When As on O's site in monoclinic ZrO2 (space group P21/c) (on the O site with 3 Zr neighbours at a mean 2.09 Å, net spin 1 μB at charge 0 and 0 μB at charge -1) is calculated with DFT (r2SCAN) (remark: it has rearranged away from the named sites; one charge is never the lowest (negative U); the host also self-traps holes; such energies were too low in their lab check), the vertical emission energy if radiative (hole capture at charge -1) is 1.82 eV and the vertical photoionization energy (hole release from charge 0) is 3.48 eV.
We ran DFT (r2SCAN) on a vacancy–H defect pair (V_O–H_i) in ordered Hf0.5Zr0.5O2 (space group No. 7) (2Hf+1Zr-coordinated O site (mean 2.11 Å), net spin polarization 0 μB in the +3 charge state and 1 μB in the +2 charge state) (remark: one charge is never the lowest (negative U); the pair isn't bound at some charges; the host also self-traps holes; such energies were too low in their lab check) and found that its vertical emission energy if radiative (hole capture at charge +2) is 1.79 eV and its vertical photoionization energy (hole release from charge +3) is 3.99 eV.
When a substitutional Au impurity at the Ga site (Au_Ga) in beta-gallium oxide (space group No. 12) (Ga site with O coordination number 6 and average bond distance 2.00 Å, supercell moment 1 μB for charge +1, 0 μB for charge 0) is calculated with hybrid DFT (HSE06) (remark: the host also self-traps holes; such energies were too low in their lab check), the vertical emission energy if radiative (hole capture at charge 0) is 0.89 eV and the vertical photoionization energy (hole release from charge +1) is 3.21 eV.
We ran HISS on a W interstitial defect (W_i) in monoclinic hafnium oxide (μ_tot(q = +2) = 0 μB, μ_tot(q = +1) = 1 μB) (remark: such values missed their lab check) and found that its vertical emission energy if radiative (electron capture at charge +2) is 0.51 eV and its vertical photoionization energy (electron release from charge +1) is 3.34 eV.
We ran DFT (r2SCAN) on an As–H defect pair (As_Si–H_i) in 4H-silicon carbide (Si k-site, spin moment 1 μB at q = +1, 0 μB at q = 0, not the ground-state structure at q = +1 but a metastable one) (remark: one charge is never the lowest (negative U); such energies were too low in their lab check) and found that its vertical emission energy if radiative (electron capture at charge +1) is 1.72 eV and its vertical photoionization energy (hole release from charge +1) is 0.88 eV.
We ran HISS on Te on Si's site next to interstitial C in diamond cubic Si (space group Fd-3m) (net spin 1 μB at charge +1 and 0 μB at charge 0) (remark: such values missed their lab check) and found that its vertical emission energy if radiative (electron capture at charge +1) is 0.44 eV, its vertical photoionization energy (electron release from charge 0) is 0.69 eV, its vertical emission energy if radiative (hole capture at charge 0) is 0.74 eV and its vertical photoionization energy (hole release from charge +1) is 0.98 eV.
When an O–vacancy defect pair (O_As–V_As) in cubic gallium arsenide (spin magnetic moments of 1 and 0 μB in charge states +1 and 0, respectively, metastable in charge state +1) is calculated with HISS (remark: one charge is never the lowest (negative U); such values missed their lab check), the vertical emission energy if radiative (electron capture at charge +1) is 0.68 eV and the vertical photoionization energy (hole release from charge +1) is 1.04 eV.
When a substitutional Co impurity at the Ti site (Co_Ti) in anatase (titanium dioxide) (μ_tot(q = -1) = 4 μB, μ_tot(q = -2) = 3 μB) is calculated with DFT (r2SCAN) (remark: the host also self-traps holes; such energies were too low in their lab check), the vertical emission energy if radiative (hole capture at charge -2) is 1.18 eV and the vertical photoionization energy (hole release from charge -1) is 2.48 eV.
We ran HISS on a N interstitial defect (N_i) in α-alumina (space group No. 167) (spin magnetic moments of 1 and 0 μB in charge states 0 and -1, respectively, metastable in charge state -1) (remark: such values missed their lab check) and found that its vertical emission energy if radiative (electron capture at charge 0) is 3.16 eV, its vertical photoionization energy (electron release from charge -1) is 6.64 eV, its vertical emission energy if radiative (hole capture at charge -1) is 2.81 eV and its vertical photoionization energy (hole release from charge 0) is 6.28 eV.
We ran HISS on Cu on La's site in hexagonal La2O3 (space group P-3m1) (net spin 0 μB at charge 0 and 1 μB at charge -1) (remark: it has rearranged away from the named sites; the host also self-traps holes; such values missed their lab check) and found that its vertical emission energy if radiative (hole capture at charge -1) is 0.43 eV and its vertical photoionization energy (hole release from charge 0) is 3.21 eV.
When a substitutional Co impurity at the Sn site (Co_Sn) in cassiterite (tin dioxide) (spin magnetic moments of 1 and 2 μB in charge states 0 and -1, respectively, metastable in charge state -1) is calculated with HISS (remark: a lower electronic state was found; such values missed their lab check), the vertical emission energy if radiative (electron capture at charge 0) is 1.30 eV, the vertical photoionization energy (electron release from charge -1) is 3.25 eV, the vertical emission energy if radiative (hole capture at charge -1) is 0.80 eV and the vertical photoionization energy (hole release from charge 0) is 2.75 eV.
We ran hybrid DFT (HSE06) on a Hf–Mg defect pair (Hf_Si–Mg_Si) in beta-silicon nitride (spin magnetic moments of 1 and 0 μB in charge states +1 and 0, respectively, metastable in charge state 0) (remark: such energies were too low in their lab check) and found that its vertical emission energy if radiative (electron capture at charge +1) is 4.70 eV and its vertical photoionization energy (hole release from charge +1) is 1.06 eV.